{"formula": "third transition state in the aqueous cleavage of the Si-N bond of Si(NHSiH3)2(NH2)-NHSiH3 (a cluster model of silicon nitride) by F⁻", "case": "3 further explicit waters, etchant at 1 mol/L, associative path; at this point: Si-N breaks", "xc": "B3LYP-D4/C-PCM", "length of the Si–N bond to the leaving group [Å]": 2.580, "magnitude of the imaginary vibrational frequency [1/cm]": 106}
{"formula": "second intermediate in the aqueous cleavage of the Si-N bond of Si(NH2)2F-NH2 (a cluster model of silicon nitride) by acid hydrolysis with H3O⁺", "case": "3 further explicit waters, etchant at 1 mol/L, associative path; at this point: adduct", "xc": "B3LYP-D4/C-PCM", "length of the Si–N bond to the leaving group [Å]": 1.958, "internuclear separation R(Si–O) of the new bond [Å]": 1.851, "∠(new ligand–central atom–leaving group) [degrees]": 175}
{"formula": "the first intermediate in the aqueous cleavage of the Si-N bond of Si(OH)3-NHSiH3 (a cluster model of silicon nitride) by water (helped by H2PO4⁻)", "case": "3 further explicit waters, etchant at 1 mol/L, associative path; at this point: adduct", "xc": "B3LYP-D4/C-PCM", "length of the Si–N bond to the leaving group [Å]": 1.973}
{"formula": "fifth intermediate in the aqueous cleavage of the Si-N bond of Si(NH2)2F-NHSiH3 (a cluster model of silicon nitride) by HF2⁻", "case": "4 further explicit waters, etchant at 1 mol/L, associative path; at this point: adduct", "xc": "B3LYP-D4/C-PCM", "length of the Si–N bond to the leaving group [Å]": 2.047}
{"formula": "reactant complex of the gas-phase reaction HN(CH3)2 + Si(NH2)(OSiH3)3 → NH3 + Si(OSiH3)3(N(CH3)2)", "case": "singlet; second reactant: a molecular model of an amino group on oxide; surface modeled: silicon oxynitride", "xc": "ωB97X-D3(BJ)", "silicon–nitrogen distance for the bond that the reaction forms [Å]": 3.28, "MBO(Si–N) for the bond formed during the reaction": 0.00}
{"formula": "the fourth intermediate in the aqueous cleavage of the Si-N bond of Si(NH2)3-NHSiH3 (a cluster model of silicon nitride) by HF with HCl", "case": "3 further explicit waters, etchant at 1 mol/L, its parts already together, associative path; at this point: adduct", "xc": "B3LYP-D4/C-PCM", "length of the Si–N bond to the leaving group [Å]": 1.928}
{"formula": "third intermediate in the aqueous cleavage of the Si-N bond of SiCl(OH)2-NHSiH3 (a cluster model of nitride with leftover Cl) by water", "case": "3 further explicit waters, in pure water, associative path; at this point: adduct", "xc": "B3LYP-D4/C-PCM", "length of the Si–N bond to the leaving group [Å]": 1.896}
{"formula": "sixth transition state in the aqueous cleavage of the Si-N bond of Si(NH2)3-N(SiH3)2 (a cluster model of silicon nitride) by H2SO4", "case": "3 further explicit waters, etchant at 1 mol/L, its parts already together, associative path; at this point: Si-N breaks", "xc": "B3LYP-D4/C-PCM", "length of the Si–N bond to the leaving group [Å]": 2.573, "magnitude of the imaginary vibrational frequency [1/cm]": 123}
{"formula": "transition state in the aqueous cleavage of the Si-N bond of Si(CH3)3-NHSiH3 (a cluster model of SiCN) by water (helped by H3PO4)", "case": "3 further explicit waters, etchant at 1 mol/L, direct path with no adduct; at this point: Si-O forms, Si-N breaks and H transfer", "xc": "B3LYP-D4/C-PCM", "length of the Si–N bond to the leaving group [Å]": 2.733, "magnitude of the imaginary vibrational frequency [1/cm]": 90, "length of the partially formed Si-O bond [Å]": 1.828, "angle between the forming bond and the leaving-group bond [degrees]": 178}
{"formula": "the transition state of the gas-phase reaction Si(CH3)2(N(CH3)2)2 + cyclo[NHSiH2NHSiH2] → Si(CH3)2(N(CH3)2)(cyclo[NSiH2NHSiH2]) + HN(CH3)2", "case": "singlet path; second reactant: a molecular model of a silazane ring of two Si; surface modeled: silicon nitride", "xc": "ωB97X-D3(BJ)", "Si-N distance (breaking bond) [Å]": 1.91, "MBO(Si–N) for the breaking bond": 0.71, "H-N distance (breaking bond) [Å]": 1.64, "MBO(H–N) for the breaking bond": 0.19, "r_Si–N (forming bond) [Å]": 2.44, "BO_Mayer(Si–N) of the forming bond": 0.33}
{"formula": "second intermediate in the aqueous cleavage of the Si-N bond of Si(NHSiH3)(OSiH3)(OH)-NHSiH3 (a cluster model of silicon oxynitride) by OH⁻", "case": "3 further explicit waters, etchant at 1 mol/L, associative path; at this point: adduct", "xc": "B3LYP-D4/C-PCM", "length of the Si–N bond to the leaving group [Å]": 2.122}
{"formula": "second transition state in the aqueous cleavage of the Si-N bond of Si(OH)2-NH in the ring Si(OH)2NH(SiH2NH) (a cluster model of silicon nitride) by acid hydrolysis with H3O⁺", "case": "3 further explicit waters, etchant at 1 mol/L, associative path; at this point: Si-N breaks and H transfer", "xc": "B3LYP-D4/C-PCM", "length of the Si–N bond to the leaving group [Å]": 2.349, "magnitude of the imaginary vibrational frequency [1/cm]": 117}